Calculated properties

An O atom (bonded to 3 Ga; 2.53 Å from the defect) at an O vacancy holding two H (charge 0; as two H on metals; the missing O was bonded to 3 Ga; nearest metals Ga at 1.8 Å, Ga at 2.1 Å, Ga at 2.2 Å, Zn at 3.4 Å and Ga at 3.5 Å) in a-GaZnO (Ga:Zn = 2:1) was studied in LAK on r²SCAN geometries (remark: such values missed their lab check; a learned potential made the glass), where its quadrupole coupling C_Q of ¹⁷O equals 5.23 MHz.

An O atom (bonded to 2 In and 1 Ga at 1.83 to 2.17 Å) in a-In–Ga–Zn–O with cation ratio In:Ga:Zn = 2:3:1 (quenched structure 5, no defects) was studied in HSE06 on r²SCAN geometries (remark: such values missed their lab check; a learned potential made the glass), where its quadrupole coupling C_Q of ¹⁷O equals 5.58 MHz.

Within r²SCAN, an O atom (bonded to 2 Ga and 1 Zn at 1.81 to 1.98 Å) in a-In–Ga–Zn–O with cation ratio In:Ga:Zn = 2:1:2 (quenched structure 5, no defects) (remark: such values missed their lab check; a learned potential made the glass; the sign means little, as η is near 1) is found to have a quadrupole coupling C_Q of ¹⁷O of -4.53 MHz and a field-gradient asymmetry η of 0.95.

Within LAK on r²SCAN geometries, an O atom (bonded to 1 In, 1 Ga and 1 Zn; 3.33 Å from the defect) at an O vacancy with one H 3.6 Å away (charge -1; as H on metal; the missing O was bonded to 2 In and 1 Zn; the metals nearest to the vacant site are Zn at 1.4 Å, Ga at 1.5 Å, In at 2.4 Å, Zn at 2.9 Å and Zn at 3.5 Å) in a-InGaZnO4 model prepared by cooling at 3 K/ps (remark: such values missed their lab check; a learned potential made the glass; metals trap two of the electrons, and in HSE06 such forms are almost never as stable as charge +1) is found to have a quadrupole coupling C_Q of ¹⁷O of 4.76 MHz.

Within LAK on r²SCAN geometries, an O atom (bonded to 1 In, 1 Ga and 1 Zn; 3.88 Å from the defect) at interstitial H (charge +1; as a hydroxyl; nearest metals Zn at 2.6 Å, In at 2.6 Å, In at 2.7 Å, In at 2.7 Å and In at 2.8 Å) in a-In–Ga–Zn–O with cation ratio In:Ga:Zn = 5:1:3 (remark: such values missed their lab check; a learned potential made the glass) is found to have a quadrupole coupling C_Q of ¹⁷O of 4.09 MHz.

An O atom (bonded to 3 In and 1 Ga; 3.97 Å from the defect) at interstitial H (charge -1; as a hydroxyl; nearest metals In at 2.6 Å, Zn at 2.6 Å, In at 2.7 Å, Ga at 2.8 Å and Ga at 3.0 Å) in a-In–Ga–Zn–O with cation ratio In:Ga:Zn = 3:2:1 was studied in r²SCAN (remark: such values missed their lab check; a learned potential made the glass; it may ionize in a larger cell; metals trap two of the electrons, and in HSE06 such forms are almost never as stable as charge +1), where its quadrupole coupling C_Q of ¹⁷O equals 1.71 MHz and its field-gradient asymmetry η equals 0.41.

Within LAK on r²SCAN geometries, an O atom (bonded to 1 In and 2 Ga; 3.03 Å from the defect) at an O vacancy (charge 0; the missing O was bonded to 1 In and 2 Ga; nearest metals In at 1.4 Å, Ga at 1.5 Å, Ga at 2.5 Å, In at 3.4 Å and Ga at 3.6 Å) in a-InGaO (In:Ga = 1:5) (remark: such values missed their lab check; a learned potential made the glass) is found to have a quadrupole coupling C_Q of ¹⁷O of 5.49 MHz.

Within r²SCAN, an O atom (bonded to 1 In, 1 Ga and 1 Zn at 1.82 to 2.12 Å) in a-In–Ga–Zn–O with cation ratio In:Ga:Zn = 1:4:1 (quenched structure 6, no defects) (remark: such values missed their lab check; a learned potential made the glass; the sign means little, as η is near 1) is found to have a quadrupole coupling C_Q of ¹⁷O of -4.36 MHz and a field-gradient asymmetry η of 0.91.